First-principles data

Calculations on Pb₃SnS₄ in No. 12 (C2/m order with 46% unlike pairs) with SCAN (remark: doubtful: it includes the strain energy of another functional's geometry) yield an E_rel (reference: C2/m ordering, 42% unlike pairs) of 0.262 meV per atom.